First-principles data

monoclinic Sc3InGa2N6 (Cm), Si at the Ga position (site 2 of 2), 1 in 4 by GGA-PBEsol => a 16.14 Å, lattice parameter b 3.113 Å, c 5.367 Å, average of the 6 shortest interatomic distances from the doping site 2.015 Å, relative change in volume per atom -1.926 %
orthorhombic TaWGe4 (Cmmm) by MACE-MPA-0 (machine-learned potential) => ΔEf -0.07 eV per atom